Calculated properties

We ran DFT (r2SCAN) on an In atom (bonded to 6 O; 2.61 Å from the defect) at interstitial H (charge +1; as a hydroxyl; nearest metals Zn at 2.4 Å, Ga at 2.5 Å, In at 2.6 Å, In at 2.9 Å and Ga at 3.0 Å) in In-Ga-Zn oxide (amorphous, 3:2:1 metal atomic ratio) (remark: not checked against measurements; a learned potential made the glass; without the cell's charged background, about 0.2 eV higher per unit of positive charge; with the core hole its sign may differ) and found that its initial-state In 1s binding-energy shift (relative to its element's mean in the defect-free film) is -0.09 eV and its initial-state In 1s binding-energy shift (relative to the same atom without the defect) is -0.10 eV. We ran DFT (r2SCAN) on an In atom (bonded to 5 O and 1 H; to 5 O without the defect; 2.05 Å from the defect) at an O vacancy holding one H (charge -1; as H on metal; the missing O was bonded to 3 In and 1 Zn; nearest metals In at 1.9 Å, In at 2.2 Å, In at 2.2 Å, In at 2.4 Å and Zn at 2.9 Å) in In-Ga-Zn oxide (amorphous, 4:2:3 metal atomic ratio) (remark: not checked against measurements; a learned potential made the glass; it may ionize in a larger cell; metals trap two of the electrons, and in HSE06 such forms are almost never as stable as charge +1; without the cell's charged background, about 0.2 eV higher per unit of positive charge; with the core hole its sign may differ) and found that its initial-state In 1s binding-energy shift (relative to its element's mean in the defect-free film) is -0.77 eV and its initial-state In 1s binding-energy shift (relative to the same atom without the defect) is -0.62 eV. We ran DFT (r2SCAN) on an In atom (bonded to 5 O; 3.31 Å from the defect) at interstitial H (charge -1; as a hydroxyl; nearest metals Zn at 2.4 Å, Zn at 2.6 Å, In at 2.8 Å, Zn at 3.2 Å and In at 3.3 Å) in amorphous InGaZnO4 with a low mass density of 5.53 g cm⁻³ (remark: not checked against measurements; a learned potential made the glass; metals trap two of the electrons, and in HSE06 such forms are almost never as stable as charge +1; without the cell's charged background, about 0.2 eV higher per unit of positive charge; with the core hole its sign may differ) and found that its initial-state In 1s binding-energy shift (relative to its element's mean in the defect-free film) is -0.03 eV and its initial-state In 1s binding-energy shift (relative to the same atom without the defect) is 0.03 eV. We ran DFT (r2SCAN) on an In atom (bonded to 5 O and 1 H; to 6 O without the defect; 2.03 Å from the defect) at an O vacancy holding one H (charge -1; as H on metal; the missing O was bonded to 1 In and 2 Ga; nearest metals Ga at 1.8 Å, In at 2.1 Å, Ga at 2.7 Å, In at 3.2 Å and Zn at 3.3 Å) in In-Ga-Zn oxide (amorphous, 2:1:1 metal atomic ratio) (remark: not checked against measurements; a learned potential made the glass; it may ionize in a larger cell; metals trap two of the electrons, and in HSE06 such forms are almost never as stable as charge +1; includes a lasting rearrangement of the glass; without the cell's charged background, about 0.2 eV higher per unit of positive charge; with the core hole its sign may differ) and found that its initial-state In 1s binding-energy shift (relative to its element's mean in the defect-free film) is 0.60 eV and its initial-state In 1s binding-energy shift (relative to the same atom without the defect) is 0.55 eV. When an In atom (bonded to 6 O; 3.88 Å from the defect) at interstitial H (charge +1; as a hydroxyl; nearest metals In at 2.3 Å, Ga at 2.6 Å, In at 2.6 Å, In at 2.7 Å and Ga at 2.9 Å) in In-Ga-Zn oxide (amorphous, 2:2:1 metal atomic ratio) is calculated with DFT (r2SCAN) (remark: not checked against measurements; a learned potential made the glass; without the cell's charged background, about 0.2 eV higher per unit of positive charge; with the core hole its sign may differ), the initial-state In 1s binding-energy shift (relative to its element's mean in the defect-free film) is -0.30 eV and the initial-state In 1s binding-energy shift (relative to the same atom without the defect) is 0.06 eV. We ran DFT (r2SCAN) on an In atom (neighbours O at 2.08, 2.08, 2.10, 2.12 and 2.19 Å; nearest metal Ga at 3.01 Å; 2.25 Å from the defect) at an O vacancy (charge +2; the missing O was bonded to 3 In and 1 Zn; nearest metals In at 2.3 Å, In at 2.4 Å, In at 2.4 Å, Zn at 2.7 Å and Ga at 3.6 Å) in In-Ga-Zn oxide (amorphous, 4:1:1 metal atomic ratio) (remark: not checked against measurements; a learned potential made the glass; includes a lasting rearrangement of the glass; without the cell's charged background, about 0.2 eV higher per unit of positive charge; with the core hole its sign may differ) and found that its initial-state In 1s binding-energy shift (relative to its element's mean in the defect-free film) is -0.01 eV and its initial-state In 1s binding-energy shift (relative to the same atom without the defect) is 0.64 eV. We ran DFT (r2SCAN) on an In atom (neighbours O at 2.08, 2.15, 2.16 and 2.19 Å; H at 1.85 Å; nearest metal Zn at 2.97 Å; 1.85 Å from the defect) at an O vacancy holding two H (charge +2; as one H on metal and a hydroxyl; the missing O was bonded to 2 In and 1 Zn; nearest metals Zn at 1.9 Å, In at 2.0 Å, In at 2.3 Å, In at 3.2 Å and In at 3.4 Å) in amorphous In-Zn-O with In:Zn = 1:1 (remark: not checked against measurements; a learned potential made the glass; without the cell's charged background, about 0.2 eV higher per unit of positive charge; with the core hole its sign may differ) and found that its initial-state In 1s binding-energy shift (relative to its element's mean in the defect-free film) is 0.57 eV and its initial-state In 1s binding-energy shift (relative to the same atom without the defect) is 0.55 eV. When an In atom (bonded to 5 O; 2.65 Å from the defect) at interstitial H (charge +1; as a hydroxyl; nearest metals In at 2.6 Å, In at 2.7 Å, In at 2.7 Å, Zn at 2.9 Å and Ga at 3.0 Å) in In-Ga-Zn oxide (amorphous, 3:1:2 metal atomic ratio) is calculated with DFT (r2SCAN) (remark: not checked against measurements; a learned potential made the glass; the structure isn't a minimum in HSE06; without the cell's charged background, about 0.2 eV higher per unit of positive charge; with the core hole its sign may differ), the initial-state In 1s binding-energy shift (relative to its element's mean in the defect-free film) is -0.23 eV and the initial-state In 1s binding-energy shift (relative to the same atom without the defect) is -0.08 eV. When an In atom (bonded to 5 O; 3.28 Å from the defect) at an O vacancy holding one H (charge -1; as H on metal; the missing O was bonded to 3 In; nearest metals In at 2.1 Å, In at 2.4 Å, In at 2.5 Å, In at 3.2 Å and In at 3.6 Å) in amorphous form of In2O3 is calculated with DFT (r2SCAN) (remark: not checked against measurements; a learned potential made the glass; it may ionize in a larger cell; metals trap two of the electrons, and in HSE06 such forms are almost never as stable as charge +1; includes a lasting rearrangement of the glass; without the cell's charged background, about 0.2 eV higher per unit of positive charge; with the core hole its sign may differ), the initial-state In 1s binding-energy shift (relative to its element's mean in the defect-free film) is 0.02 eV and the initial-state In 1s binding-energy shift (relative to the same atom without the defect) is 0.03 eV. When an In atom (bonded to 6 O; 2.60 Å from the defect) at interstitial H (charge -1; as a hydroxyl; nearest metals Ga at 2.4 Å, In at 2.6 Å, Ga at 2.6 Å, In at 3.0 Å and Zn at 3.1 Å) in In-Ga-Zn oxide (amorphous, 2:3:1 metal atomic ratio) is calculated with DFT (r2SCAN) (remark: not checked against measurements; a learned potential made the glass; metals trap two of the electrons, and in HSE06 such forms are almost never as stable as charge +1; without the cell's charged background, about 0.2 eV higher per unit of positive charge; with the core hole its sign may differ), the initial-state In 1s binding-energy shift (relative to its element's mean in the defect-free film) is -0.45 eV and the initial-state In 1s binding-energy shift (relative to the same atom without the defect) is 0.23 eV. We ran DFT (r2SCAN) on an In atom (bonded to 6 O; 3.43 Å from the defect) at an O vacancy (charge +2; the missing O was bonded to 2 In and 1 Zn; nearest metals Zn at 2.0 Å, In at 2.4 Å, In at 2.5 Å, In at 3.4 Å and In at 3.5 Å) in In-Ga-Zn oxide (amorphous, 5:1:3 metal atomic ratio) (remark: not checked against measurements; a learned potential made the glass; without the cell's charged background, about 0.2 eV higher per unit of positive charge; with the core hole its sign may differ) and found that its initial-state In 1s binding-energy shift (relative to its element's mean in the defect-free film) is 0.17 eV and its initial-state In 1s binding-energy shift (relative to the same atom without the defect) is -0.22 eV. When an In atom (with a share of the trapped electrons; neighbours O at 2.07, 2.13, 2.17 and 2.34 Å; nearest metal Ga at 2.88 Å; 1.51 Å from the defect) at an O vacancy (charge 0; the missing O was bonded to 2 In and 1 Ga; nearest metals In at 1.5 Å, In at 1.8 Å, Ga at 1.9 Å, Ga at 3.5 Å and In at 3.6 Å) in amorphous In-Ga oxide (In:Ga = 2:1) is calculated with DFT (r2SCAN) (remark: not checked against measurements; a learned potential made the glass; with the core hole its sign may differ), the initial-state In 1s binding-energy shift (relative to its element's mean in the defect-free film) is -0.10 eV and the initial-state In 1s binding-energy shift (relative to the same atom without the defect) is 0.48 eV.